Computed values

formula, theory, W_sep [J/m2], smallest cross-interface atomic separation [angstrom], interface dipole Δ [eV]
TiPtGe(110)/Ge(110), r2SCAN+rVV10, 3.10, 2.50, 0.202